compound  theory  bond strength as the dissociation enthalpy at T = 298 K [kJ/mol]
the gas-phase reaction V(NtBu)Me3 → V(NtBu)Me2 + Me  CCSD(T)//PBE0-D3(BJ)  251.4